First-principles data

* MgNiFeGaO5 in Cm: r2SCAN+U volumetric mass density 5.13 g cm⁻³, decomposition energy ΔEd (compound minus competing phases) 136 meV per atom
* RhVS3 in P2/m: r2SCAN+rVV10 volumetric mass density 4.94 g cm⁻³, decomposition energy ΔEd (compound minus competing phases) 61 meV per atom, crystal binding energy relative to isolated atoms 4.89 eV atom⁻¹, DOS at the Fermi level 0.33 per eV per atom
* Al2 Co1 Cr1 in P4/mmm, tetragonal: DFT (r2SCAN) volumetric mass density 5.27 g cm⁻³, decomposition energy ΔEd (compound minus competing phases) 29 meV per atom, crystal binding energy relative to isolated atoms 4.20 eV atom⁻¹, DOS at the Fermi level 0.27 per eV per atom
* Mn6 Os1 Tc1 in Amm2, orthorhombic: DFT (r2SCAN) volumetric mass density 9.28 g cm⁻³, crystal binding energy relative to isolated atoms 4.26 eV atom⁻¹, DOS at the Fermi level 0.69 per eV per atom